optB88-vdW//rev-vdW-DF2 run on dissociation of adsorbed CH3C(C)C(CH2)CH3 into adsorbed CH3C(C)C(CH)CH3 and H on Ru(0001) (remark: not checked against measurements) finished: reaction energy for separately adsorbed reactants and products = -0.47 eV
r2SCAN+rVV10 run on clean (110) surface of molybdenum, reaction Ru(tmm)(CO)3 → C7H5O3Ru* + H* (by C-H scission; Ru(tmm)(CO)3 = tricarbonyl(trimethylenemethane)ruthenium) at a full inhibitor layer of acetic acid (bound by AcOH → C2H3O* + O* + ½ H2; 3.9 per nm²), A = 1.54 nm² per cell (remark: not checked against measurements; the inhibitors move aside, over an unknown barrier) finished: reaction energy before product desorption, relative to the separated reactants = -0.18 eV